- Br2 Cl4 K1 Mg1 Sb1 [C2, No. 5]: GGA-PBEsol hole effective mass (harmonic mean over directions) 2.791 m₀, arithmetic mean of the Voigt and Reuss shear moduli 5.60 GPa, Young's modulus E in the Hill approximation 14.96 GPa, ω_max(Γ) of the simulation cell 289.3 cm^-1, energy of mixing ΔE_mix (reference states: KMgSbCl6 and KMgSbBr6, both in space group P312) -0.562 meV/atom, Hill-averaged Poisson ratio 0.335
- Br3 I5 Li2 Y2 [Cm, No. 8]: r²SCAN+D3(BJ) (remark: doubtful) hole effective mass (harmonic mean over directions) 1.143 m₀
- Cd1 N3 Ta1 Zn1 [C2/m, No. 12]: GGA-PBEsol (remark: doubtful) hole effective mass (harmonic mean over directions) 0.576 m₀
- Cs1 Mg1 Te2 Tl1 [C2/m, No. 12]: r2SCAN meta-GGA hole effective mass (harmonic mean over directions) 1.819 m₀, arithmetic mean of the Voigt and Reuss shear moduli 7.23 GPa, Young's modulus E in the Hill approximation 18.31 GPa, Hill-averaged Poisson ratio 0.266, polycrystalline longitudinal sound velocity 2.136 km/s, transverse sound velocity vt of the polycrystalline aggregate 1.206 km/s
- RbNaCdO2 [C2/c]: GGA-PBEsol hole effective mass (harmonic mean over directions) 1.172 m₀, arithmetic mean of the Voigt and Reuss shear moduli 11.33 GPa, Young's modulus E in the Hill approximation 31.62 GPa, Hill-averaged Poisson ratio 0.395, polycrystalline longitudinal sound velocity 3.724 km/s
- Cd1 S1 Se1 Te1 Zn2 [Cm, No. 8]: rVV10 hole effective mass (harmonic mean over directions) 0.174 m₀
- Nb3 O10 V1 [Pm, No. 6]: r²SCAN+rVV10 hole effective mass (harmonic mean over directions) 2.087 m₀
- In2 Mg1 N6 Si2 Zn1 [P1, No. 1]: GGA-PBEsol (remark: doubtful) hole effective mass (harmonic mean over directions) 0.901 m₀